Simulation summary

According to vdW-DF3-opt2, a (001)-cut slab of La5P4As (roughly 11 Å in thickness, a {110} face of the cubic parent, outermost lanthanum substituted with scandium) has a density of states N(E) averaged over approximately EF ± 0.2 eV of 0.585 states/eV per atom.